We ran r2SCAN on Ca2Ge7O16 in P-4b2, no. 117 and found that its shear elastic modulus is 35.4 GPa, its Young's modulus E is 97.0 GPa, its negative ratio of transverse to axial strain is 0.37, its density ρ is 4.66 g/cm³, its incompressibility K is 124 GPa and its universal anisotropic index is 3.7.
We ran r2SCAN on Ti3Au2Al in P4/mmm and found that its absorptive part ε_2 of the interband dielectric function averaged from 800 to 2500 nm is 32.
We ran r2SCAN on K2TcN3 in Cmcm and found that its electron effective mass along c is 0.19 m_e, its m_e* along b is 1.4 m_e and its a-axis electron effective mass is 24 m_e.
We ran r2SCAN on RuKCsO4 in P2_1/m, no. 11 and found that its energy above hull (E_hull) is 27 meV atom⁻¹, its crystal binding energy relative to isolated atoms is 4.22 eV/atom and its density ρ is 3.98 g/cm³.